DFT results

With HSE06, we obtain for Te-for-Si substitution at the C49-TiSi<sub>2</sub>(021)//Si(110) interface (1.19×10¹⁴ atoms/cm²) (remark: an idealized interface; the same calculation in r2SCAN failed its lab check) an electron Schottky barrier height of 0.27 eV and a p-type Schottky barrier height of 0.88 eV.
Calculations on CaO(100) with an Yb(100) overlayer with r2SCAN+rVV10 with HSE06 band edges (remark: this method failed a lab check: a barrier's change between two metals on one substrate) yield a Schottky barrier height for electrons of 0.47 eV and a Schottky barrier height for holes of 4.85 eV.
Calculations on TiO<sub>2</sub>(100) [P4<sub>2</sub>/mnm] with an YMg(110) overlayer with r2SCAN+rVV10 with HSE06 band edges (remark: this method failed a lab check: a barrier's change between two metals on one substrate) yield a Schottky barrier height for electrons of 0.46 eV and a Schottky barrier height for holes of 2.92 eV.
With r2SCAN with HSE06 band edges, we obtain for a Sc<sub>5</sub>Si<sub>3</sub>/Si(111) Schottky junction, with O segregated at the interface (remark: this method failed its lab check) a Schottky barrier height for electrons of 0.28 eV and a Schottky barrier height for holes of 0.84 eV.
Calculations on a Ca<sub>5</sub>Ge<sub>3</sub>/Si(110) Schottky junction with r2SCAN with HSE06 band edges yield a Schottky barrier height for electrons of 0.61 eV and a Schottky barrier height for holes of 0.51 eV.
Calculations on MoTe<sub>2</sub> monolayer on a VSe<sub>2</sub> electrode with r2SCAN+rVV10 with HSE06 band edges (remark: this method failed a lab check: a barrier's change between two contacts, against spectra) yield a Schottky barrier height for electrons of 1.187 eV and a Schottky barrier height for holes of 0.189 eV.
Calculations on amorphous Al0.7Ti0.3O1.65 on monolayer WS2 with r2SCAN with hybrid band edges (remark: a learned potential made the glass; this method failed its lab check) yield a conduction band offset (Al<sub>0.7</sub>Ti<sub>0.3</sub>O<sub>1.65</sub> minus WS<sub>2</sub>) of 0.918 eV and a valence band offset (barrier for holes from WS<sub>2</sub> into Al<sub>0.7</sub>Ti<sub>0.3</sub>O<sub>1.65</sub>) of 3.051 eV.
With r2SCAN with HSE06 band edges, we obtain for an YPt<sub>2</sub>/AlGaSb<sub>2</sub>(110) Schottky junction (remark: this method failed its lab check) a Schottky barrier height for electrons of 0.50 eV and a Schottky barrier height for holes of 0.35 eV.
Calculations on an Al(111) coating on ScN(001) with r2SCAN+rVV10 with HSE06 band edges yield a Schottky barrier height for electrons of -0.42 eV.
With r2SCAN+rVV10 with HSE06 band edges, we obtain for P63/mmc Sm(0001) on P-31m CdAs2O6(10-11) (remark: this method failed a lab check: a barrier's change between two metals on one substrate; 4f levels left out) a Schottky barrier height for electrons of -0.15 eV and a Schottky barrier height for holes of 4.37 eV.
Calculations on a Ti<sub>5</sub>Si<sub>3</sub>/Si(001) Schottky junction, with Au segregated at the interface with r2SCAN with HSE06 band edges (remark: this method failed its lab check) yield a Schottky barrier height for electrons of 0.39 eV and a Schottky barrier height for holes of 0.73 eV.
With r2SCAN with HSE06 band edges, we obtain for a Rh/ZnO(0001) Schottky junction (remark: this method failed its lab check) a Schottky barrier height for electrons of 0.73 eV and a Schottky barrier height for holes of 1.77 eV.
With r2SCAN with HSE06 band edges, we obtain for a HfRu/F-terminated diamond(110) Schottky junction (remark: this method failed its lab check) a Schottky barrier height for electrons of 3.04 eV and a Schottky barrier height for holes of 2.26 eV.
With r2SCAN+rVV10 with HSE06 band edges, we obtain for an Ir(111) coating on SrMoO<sub>4</sub>(001) a Schottky barrier height for electrons of 1.38 eV.
With r2SCAN with HSE06 band edges, we obtain for TiRu on ZnTe(110) (remark: this method failed its lab check) a Schottky barrier height for electrons of 0.78 eV and a Schottky barrier height for holes of 1.18 eV.
Calculations on an YPd<sub>3</sub>/ZnO(000-1) Schottky junction with r2SCAN with HSE06 band edges (remark: this method failed its lab check) yield a Schottky barrier height for electrons of 0.01 eV and a Schottky barrier height for holes of 2.49 eV.